Calculated properties

| formula | symmetry | theory | result |
|---|---|---|---|
| AgAlSiSe4 | I-4 | TASK | hole mass (harmonic mean over directions) 0.983 m_e |
| Ti₂Pt₂InSb | I4̄2d | r²SCAN | hole mass (harmonic mean over directions) 0.755 m_e |
| ordered YSc₀.₅In₀.₅N₂ | Cmmm | rVV10 | hole mass (harmonic mean over directions) 0.371 m_e |
| Sr2Nb2O7 | C2/m | r²SCAN | hole mass (harmonic mean over directions) 1.988 m_e |
| CaSn₂Te₃ | P3̄m1 | r²SCAN | hole mass (harmonic mean over directions) 0.128 m_e |
| CaAl2S4 | R-3m | vdW-DF3-opt2 | hole mass (harmonic mean over directions) 0.792 m_e; shear modulus (Hill average) 20.56 GPa; Young's modulus (Hill average) 52.82 GPa; elastic constant C11 92.33 GPa; elastic constant C12 37.40 GPa |
| BaSr₅Se₃Te₃ | Cm | PBEsol | hole mass (harmonic mean over directions) 0.388 m_e; shear modulus (Hill average) 23.93 GPa; Young's modulus (Hill average) 59.63 GPa; highest zone-centre vibration of the computed cell 151.3 cm⁻¹; energy of mixing from Ba2SeTe and Sr2SeTe in the R-3m structure 6.565 meV/atom; Poisson's ratio (Hill average) 0.246 |
| Ba₂Sn₃PbO₆ | P1 | r²SCAN | hole mass (harmonic mean over directions) 0.861 m_e; highest zone-centre vibration of the computed cell 615.3 cm⁻¹; energy of mixing from BaSn2O3 and BaPb2O3 in the C2/c structure -4.461 meV/atom |